DFT results

[DFT (PBE)] InAlAsSb [R3m] (remark: doubtful: it includes the strain energy of another functional's geometry): E_form = -0.18 eV per atom
[HSE06 hybrid DFT] trigonal Mo2SeTe3 [#156], +1% (0001) biaxial strain: calculated band-gap energy = 0.92 eV
[PBE+D3(BJ)] Bi4Se3Te3 [Pm], +1.5% biaxial strain in the (001) plane: first-shell Te bond distance (max.) = 3.345 Å, perpendicular strain ε⊥ along the (001) normal = -1.692 %
[GFN1-xTB (tight binding)] monoclinic AlGa5N6 [#8], -1.5% (001) biaxial strain: elastic strain energy = 3.199 meV atom⁻¹, half-trace of the in-plane stress tensor (compression negative) = -2.701 GPa
[DFT (PBE)] rhombohedral Al2Ru4NbTi [#166]: stiffness matrix element C33 = 356.0 GPa, stiffness matrix element C44 = 101.9 GPa, Hill-averaged Poisson ratio = 0.299, isotropic aggregate VP = 6.426 km s⁻¹, transverse wave speed cT in a polycrystalline solid = 3.441 km s⁻¹, θD^el = 469.7 K
[HSE06@PBE] hexagonal Sn3Ge3N8 [#174], +2% (0001) biaxial strain: calculated minimum vertical band gap = 1.414 eV
[PW91] orthorhombic Ga3PAs2 [#44] (remark: without LO-TO splitting): highest-frequency Γ mode without LO–TO splitting = 347 cm⁻¹
[DFT (PBE)] beta-elemental tin [#141]: a-axis length = 5.932 Å, c-axis length = 3.228 Å, calculated density = 6.941 g cm⁻³, nearest-neighbor distance averaged over all atoms = 3.074 Å, d_min(Sn–first shell) = 3.074 Å, first-shell Sn bond distance (max.) = 3.228 Å; vs experiment: a = 5.83, c = 3.18 Å (bct, 293 K), density = 7298.4 kg/m³ (β, 288 K)
[r2SCAN meta-GGA] O3-type NaCrS2 [R-3m], -3% biaxial strain in the (0001) plane: magnetization M = 0.75 μB per atom
[r2SCAN meta-GGA] Sr2ZrPbO6 [P4/mmm]: calculated minimum vertical band gap = 1.773 eV
[DFT (PBE)] SnH [P42/mmc]: N(E) within ~0.2 eV of EF = 0.281 states/eV per atom, average Fermi velocity = 9.661 10⁵ m/s
[DFT (PBE)] 2H-SiC [P63mc], +1.5% biaxial strain in the (0001) plane: perpendicular strain ε⊥ along the (0001) normal = -0.262 %
[DFT-LDA] Zr2Zn [I4/mmm] (remark: doubtful: it includes the strain energy of another functional's geometry): E_form = -0.17 eV per atom
[DFT (PBEsol)] Sc2GaAlO6 [Cm], -1.5% uniaxial strain along [100], other dimensions held (remark: doubtful): direction-averaged hole mass mh (harmonic mean) = 3.485 m_0
[DFT-LDA] NbMoN2 [P-3m1], -3% uniaxial strain along [0001]: N(E) within ~0.2 eV of EF = 0.371 states/eV per atom, elastic strain energy = 22.38 meV atom⁻¹, σ_uniaxial (tensile > 0) = -23.60 GPa
[DFT (PBEsol)] Cu2AlGaO4 [P-3m1]: min. optical phonon freq. at Γ (imag. as negative) = 60.94 cm⁻¹
[rSCAN] cubic Al4AsP3 [#215]: calculated band-gap energy = 1.63 eV
[DFT (PBEsol)] orthorhombic Al6Ru3Ti [#38]: atomic volume = 14.0 Å^3/atom
[DFT (PBEsol)] cubic HgBa2TeO6 [#225] (remark: doubtful): Hill-averaged Poisson ratio = 0.372, transverse wave speed cT in a polycrystalline solid = 2.084 km s⁻¹
[DFT (PBEsol)] monoclinic NbTa3Se10 [#8]: E_form = -0.37 eV per atom
[DFT (PBE)] tetragonal NbPbSr2O6 [#123]: N(E) within ~0.2 eV of EF = 0.059 states/eV per atom
[DFT-LDA] rhombohedral SrGeO3 (strontium metagermanate) [#155], at 10 GPa: direction-averaged hole mass mh (harmonic mean) = 2.101 m_0
[HSE06@PBE] triclinic K4SnO4 (potassium orthostannate) [#2], -1% (001) biaxial strain: calculated band-gap energy = 4.11 eV
[DFT (PBEsol)] trigonal Si2CGe [#156], +1.5% (0001) biaxial strain: N(E) within ~0.4 eV of EF = 0.168 states/eV per atom